| Crystal | Symmetry | Case | Method | CBM depth below vacuum [eV] |
|---|---|---|---|---|
| SmNbO4 | C2/c | (010) surface, 5.5 Å film | r2SCAN meta-GGA | 6.2 |